crystal & case & method & remark & result \\
\hline
cubic diamond (C) & Cu substitutional, charge -1, 2 unpaired electrons, no free-carrier scattering, 1e20 defects/cm³, 300 K, relaxation-time approximation & r2SCAN + T-matrix and Boltzmann transport & this method missed its lab check on dopants that give free carriers; leaves out scattering by the defect's spin or reorientation; rough, as its spin state depends on the k-points & phonon frequency at 50% cumulative lattice thermal conductivity 10 THz; phonon MFP at 50% thermal conductivity accumulation 120 nm \\
amorphous InGaZnO4 with 6.9 OH per nm² & surface O atom (bonded to 2 Zn, and to Hf of the adsorbate; 0.2 Å below the adsorbate-free surface's top heavy atom) beside the adsorbed product of the step O-H* + O-HfCl3* → (O)2HfCl2* + HCl (earlier: HfCl4 binds at O-H and loses Cl as HCl), coverage 0.86 per nm² & r2SCAN ΔSCF on r2SCAN+rVV10 geometries & its lab check passed, but had no case like this; one small patch, and a learned potential made the glass; the surface is metastable, as it has a lower form; the product may have lower forms & O 1s binding energy (referenced to the vacuum level of the adsorbate-free surface, calibrated to one measured line) 535.14 eV; binding energy offset of the oxygen 1s photoemission peak from the substrate's own peak 0.60 eV; initial-state part of BE(O 1s) − BE(substrate O 1s) 0.21 eV; final-state contribution to the O 1s core-level shift relative to the substrate peak 0.39 eV \\